DFT results

VASP (LAK) run on AlGaAs2 on GaAs at −0.7% strain, cation first (remark: positive if it keeps its carrier in the second material) finished: valence-band discontinuity ΔEV = 0.316 eV, ΔECB = 0.0374 eV